| Crystal | Symmetry | Case | Functional | Remark | Result |
|---|---|---|---|---|---|
| amorphous In-Ga oxide (In:Ga = 1:5) | - | O atom (neighbours Ga at 1.86 Å (which has 3 O), In at 2.10 Å (6 O), In at 2.18 Å (5 O); 3.17 Å from the defect) at an O vacancy holding one H (charge 0; as H on metal; the missing O was bonded to 1 In and 2 Ga; nearest metals Ga at 1.8 Å, Ga at 2.0 Å, In at 2.1 Å, Ga at 3.6 Å and Ga at 3.6 Å) | HSE06 on r2SCAN geometries | not checked against measurements; a learned potential made the glass; it may ionize in a larger cell; this form is never the stable one in HSE06 | isotropic ¹⁷O hyperfine coupling -67.1 MHz; principal ¹⁷O hyperfine value (smallest in size) -51.1 MHz; principal ¹⁷O hyperfine value (middle in size) -52.4 MHz; principal ¹⁷O hyperfine value (largest in size) -97.9 MHz |
| H incorporated interstitially just under the mixed Ni–Si termination of NiSi(111) | - | axes b < a < c, 1.3 H atoms/nm², most stable site up to 2.15 Å deep | rev-vdW-DF2 | - | height of H above the clean surface's top atoms -1.20 Å; distance from H to the nearest Ni 1.56 Å; distance from H to the nearest Si 1.81 Å; Bader charge of H -0.32 e |
| amorphous 1:2:1 indium-gallium-zinc oxide | - | O atom (bonded to 3 Ga; 3.51 Å from the defect) at interstitial H (charge -1; as a hydroxyl; nearest metals Zn at 2.3 Å, Ga at 2.4 Å, Zn at 2.9 Å, In at 2.9 Å and Ga at 3.0 Å) | HSE06 on r2SCAN geometries | such values missed their lab check; a learned potential made the glass; metals trap two of the electrons, and in HSE06 such forms are almost never as stable as charge +1; includes a lasting rearrangement of the glass | quadrupole coupling C_Q of ¹⁷O 6.66 MHz |
| elementary step CH3NH2* → CH2NH2* + H* at the Al/Ir-terminated (110) surface of IrAl | - | - | r2SCAN+rVV10//rev-vdW-DF2 | the same calculation in rev-vdW-DF2 missed its lab check | activation barrier from the adsorbed reactant 0.87 eV; energy of the transition state relative to the gas-phase reactant -0.45 eV |
| gaseous BH(NH2)2 | - | name: diaminoborane | r2SCAN-D4//ωB97X-D3(BJ) | this method's mean absolute error is over its lab check's limit | vertical ionization energy 9.08 eV |
| amorphous 3:2:1 indium-gallium-zinc oxide | - | O atom (bonded to 2 In and 1 Ga; 3.26 Å from the defect) at an O vacancy (charge 0; the missing O was bonded to 2 In and 1 Ga; nearest metals In at 1.8 Å, In at 2.3 Å, Ga at 2.6 Å, Ga at 3.0 Å and Ga at 3.3 Å) | HSE06 on r2SCAN geometries | such values missed their lab check; a learned potential made the glass; it may ionize in a larger cell | quadrupole coupling C_Q of ¹⁷O 4.91 MHz |
| CpH adsorbed on Mo(110) | - | - | rev-vdW-DF2 | this method missed its lab check on binding energies | harmonic free energy of adsorption at 10 Pa (200 °C) -1.21 eV; harmonic free energy of adsorption at 10 Pa (300 °C) -0.93 eV; harmonic free energy of adsorption at 10 Pa (400 °C) -0.65 eV |
| the aqueous equilibrium [Fe(H2O)6]²⁺ + F⁻ ⇌ [FeF(H2O)5]⁺ + H2O | - | - | ωB97M-V/SMD//B3LYP-D4 with no outer waters | this method missed its lab check; the method's mean absolute error on like measurements is 8.1 log units | log10 of the binding constant at 25 °C 15.6; standard Gibbs energy of reaction at 25 °C -88.8 kJ/mol |
| gas-phase reaction Al(CH3CH(CH2)CH3)2(Me-amd) → Al(CH3CH(CH2)CH3)(Me-amd)(CH2) + CH3CHCH3 | - | Me-amd: N,N'-dimethylacetamidinate | r2SCAN-D4//PBE0-D3(BJ) | not checked against measurements | reaction enthalpy at 298 K 303.0 kJ/mol |
| an O vacancy holding two H in amorphous In-Ga-Zn oxide (In:Ga:Zn = 5:1:3) | - | 6 sampled sites that can trap electrons, Fermi level at the conduction band minimum | DD-PBE0 | a learned potential made the glass; not checked against measurements | share of sites whose stable charge is +2 100 % |
| low-density non-crystalline InGaZnO4 (mass density 5.53 g/cm³) | - | O atom (bonded to 2 In, 1 Ga and 1 Zn at 1.87 to 2.50 Å), quenched sample no. 6, free of defects | r²SCAN | such values missed their lab check; a learned potential made the glass | quadrupole coupling C_Q of ¹⁷O -2.83 MHz; field-gradient asymmetry η 0.44 |
| cubic Sc2O3 | Ia-3, cubic | F in an interstitial position (F_i) | r²SCAN | the guest may have taken a host atom's site; this charge state isn't settled | Bader charge of the F atom (defect charge +3) -0.83 e; Bader charge of the F atom (defect charge +1) -0.83 e |
| Sc2Au2Sn | P4/mbm | r2SCAN structure | LAK + Boltzmann transport with a constant relaxation time | the same calculation in r2SCAN missed its lab check on Hall coefficients for a constant mean free path; so anisotropic that a polycrystal's value can lie far from the mean | ordinary weak-field Hall coefficient at 295 K (negative if electron-like) (field along a) -1.25 ×10⁻¹⁰ m³/C; ordinary weak-field Hall coefficient at 295 K (negative if electron-like) (field along c) 4.35 ×10⁻¹⁰ m³/C; ordinary weak-field Hall coefficient at 295 K (negative if electron-like) (averaged over directions) 0.613 ×10⁻¹⁰ m³/C |
| FeSi-type RuSi | P213 | interstitial Ti | DD-RSH-CAM + a hydrogenic model with r2SCAN's band mass | an unsure finite-size correction; a lower state may be missing; spin-orbit coupling matters here, and is left out; less sure for a partly filled d or f shell; a level near a band edge may be too shallow; this method missed its lab check | transition level above valence band (+1/0) 0.46 eV; transition level below conduction band (+1/0) 0.01 eV |
| atomic F adsorbate/W(110) system | - | - | detailed balance with unit sticking on optB88-vdW//rev-vdW-DF2 | the same calculation in rev-vdW-DF2 missed its lab check on binding energies | log10 of the desorption rate constant in s⁻¹ (200 °C) -39.0; log10 of the desorption rate constant in s⁻¹ (300 °C) -29.6; log10 of the desorption rate constant in s⁻¹ (400 °C) -23.1 |
| AlSb | F-43m, cubic | Sb vacancy at the (111) intrinsic stacking fault, in the q = +1 charge state | PBEsol on rescaled r2SCAN geometries (VASP) | not checked against measurements; the reference site may not be converged; a lower structure may be missing; uncertain by about 0.005 eV from the potential step across the fault | segregation energy (on the site nearest the fault plane, negative if bound, from the side of the polar fault on which the guest's energy is lower) -0.074 eV; segregation energy (on the lowest site near the fault, negative if bound, from the side of the polar fault on which the guest's energy is lower) -0.119 eV |
| an isolated pair of neutral Ca and Ag atoms | - | lowest electronic state found, positive if the Ag end is positive | scalar-relativistic r2SCAN | - | dipole moment (1.2 Å apart) -5.32 D; dipole moment (1.3 Å apart) -5.60 D; dipole moment (1.4 Å apart) -5.69 D; dipole moment (1.5 Å apart) -5.70 D; dipole moment (1.6 Å apart) -0.71 D; dipole moment (1.8 Å apart) -0.92 D |
| (111) surface of silicon with every outermost atom terminated by a single fluorine atom | - | etch step (*Si)3SiF + MeOH(g) → (*Si)3Si(OCH3) + HF(g) (MeOH replacing F), A_cell = 1.15 nm² | rev-vdW-DF2//r2SCAN+rVV10 | not checked against measurements | adsorption energy before reaction (negative if bound) -0.33 eV; reaction energy (from the separated reactants to the separated products) 0.05 eV; reaction energy (from the separated reactants to the adsorbed products, before desorption) -0.15 eV; desorption energy of the gaseous product 0.21 eV |
| fluorinated β-Ga2O3(010), θ(F) = 11.6 nm⁻² | - | reaction GaBr3* → Ga vacancy + GaBr3(g) at a top Ga atom (originally bonded to 3 F and 2 O), 1.37 nm² slab cell | rev-vdW-DF2//r2SCAN+rVV10 | not checked against measurements; a state may be metastable; the surface is metastable, as it has a lower form | desorption energy of the etch product 3.02 eV |
| amorphous SiO2 with 4.1 OH per nm² | - | B atom (bonded to 3 H, and to O of the surface) of intact adsorbed BH3, coverage 0.69 per nm² | PBEsol ΔSCF on r2SCAN+rVV10 geometries | not checked against measurements; one small patch, and a learned potential made the glass; the surface is metastable, as it has a lower form; at best metastable, as a reacted form is lower | core-level B 1s binding-energy shift (relative to B bonded to 3 H in gaseous BH3) -3.42 eV |
| free pair of neutral barium and tantalum atoms | - | lowest-energy electronic solution found, head-on encounter, energy as ECM | scalar-relativistic LDA | not checked against measurements; lacks spin-orbit coupling, which matters here | distance of closest approach (at 1 eV) 2.042 Å; distance of closest approach (at 3 eV) 1.942 Å; distance of closest approach (at 10 eV) 1.766 Å; distance of closest approach (at 30 eV) 1.542 Å; distance of closest approach (at 100 eV) 1.262 Å |
| clean TiN (100) facet | - | reaction [C4H11O3Si]* + Ru(tmm)(CO)3 → [C4H11O3Si]Ru(tmm)(CO)2* + CO (Ru(tmm)(CO)3 = tricarbonyl(trimethylenemethane)ruthenium) at a full inhibitor layer of butyltrihydroxysilane (bound by Si(nBu)(OH)3 → SiC4H11O3* + ½ H2; 5.6 per nm²), in-plane cell area 1.78 nm² | rev-vdW-DF2//r2SCAN+rVV10 | not checked against measurements; from a constrained structure, not a true saddle | transition-state energy (relative to the separated reactants) 8.10 eV |
| the gas-phase dissociative ionization e⁻ + IrF3(NH2) → IrF2(NH2)⁺ + F + 2 e⁻ | - | - | PBE0-D3(BJ)//ωB97X-D3(BJ) | not checked against measurements | thermochemical threshold energy at 0 K 12.53 eV |
| one H2S molecule on free-standing graphene with a six-atom hole (one ring) whose 6 rim atoms are replaced by N | - | - | rev-vdW-DF2 on r2SCAN+rVV10 geometries | r2SCAN+rVV10 missed its lab check on the few such cases measured; the molecule can also react with the sheet; partly strain, at r2SCAN+rVV10's lattice constant | energy relative to the free gas (at the transition state for passing through) 0.70 eV |
| the gas-phase dissociative electron attachment e⁻ + GeCl(NMe2) → GeCl + NMe2⁻ | - | - | ωB97M-V//ωB97X-D3(BJ) | not checked against measurements | thermochemical threshold energy at 0 K 2.81 eV |
| ZnS | F-43m, cubic | extrinsic-type stacking fault on the (111) plane, with a periodicity of 50 Å | HSE06 on r2SCAN geometries | - | calculated band gap without the fault 3.376 eV |
| unsupported 6-cation-layer Hf0.5Zr0.5O2 (001) slab cleaved from the tetragonal P42/nmc phase | - | indices based on a 3.6 × 3.6 × 5.2 Å unit cell, alternating Hf/Zr layers, 1 NH substituted for O per 26 Å² on each side | one-shot HSE06 on r2SCAN+rVV10 orbitals and geometries | not checked against measurements; sensitive to the arrangement of H; the k-mesh can miss a band edge | ionisation energy (mean of both faces) 6.36 eV; electron affinity (mean of both faces) 2.15 eV; calculated band gap (counting any surface states) 4.21 eV |
| gas-phase dissociative electron attachment e⁻ + GeCl2(py) → GeCl(py)⁻ + Cl | - | py: pyridine | PBE0-D3(BJ)//ωB97X-D3(BJ) | not checked against measurements | thermochemical threshold energy at 0 K 3.02 eV |
| the reaction Ru(EtCp)(dmpd)* → Ru(EtCp)* + dmpd* on Ru(10-15) precovered with 11.8 H per nm² | - | 1.69 nm² cell, dmpd: 2,4-dimethylpentadienyl | rev-vdW-DF2 | - | Ru-C distance in the transition state (breaking bond) 2.52 Å; magnitude of the transition state's imaginary frequency (rigid slab) 68 cm-1; net Bader charge on the adsorbate in the transition state 0.04 e; zero-point correction to the forward barrier -0.03 eV |
| Hf(OMe)4 adsorbed on bare monoclinic WO3(001) | - | coverage 0.92 per nm², intact | RPBE-D3//r2SCAN+rVV10 | not checked against measurements; partly dissociated, with a bond stretched by over 18%; counts from the monomer, though the vapour can be largely dimers | adsorption energy (negative if bound) -0.89 eV |
| scission of CH3N(CH3)CH2CHN(CH3)CH3* into CH3N(CH3)CHCHN(CH3)CH3* and H* on the (100) face of the δ phase of Ni2Si terminated by Ni (axes b < a < c) | - | - | RPBE//rev-vdW-DF2 | - | activation barrier from the adsorbed reactant 0.90 eV |
| hexagonal Pd2As | - | r2SCAN-relaxed structure | HSE06 + Boltzmann transport with a constant mean free path | not checked against measurements | transverse orbital magnetoresistance Δρ/ρ (averaged over three axes, with field times mean free path at 100 T nm) 1.9 %; transverse orbital magnetoresistance Δρ/ρ (averaged over three axes, with field times mean free path at 1000 T nm) 55 %; longitudinal orbital magnetoresistance Δρ/ρ (averaged over three axes, with field times mean free path at 100 T nm) 0.77 %; longitudinal orbital magnetoresistance Δρ/ρ (averaged over three axes, with field times mean free path at 1000 T nm) 15 % |